{"compound": "BaSe", "space_group": "Fm-3m", "system": "on the lattice of BaTe", "observed": "unstrained BaSe (NaCl structure, Fm-3m): band gap 3.42 eV (2 K, indirect, X-Gamma)", "method": "PBE0", "calculated band gap [eV]": 3.74}
{"compound": "HfSn2S6", "space_group": "P-3m1", "method": "HSE06@PBE", "calculated band gap [eV]": 1.93}